{"compound": "PtPd2MnO6", "space_group": "#65", "method": "HISS", "remark": "doubtful: the cell and its end members may not have kept one structure", "ΔH_mix relative to MnPt3O6 (Cmmm) and MnPd3O6 (Cmmm) [meV per atom]": 67.61}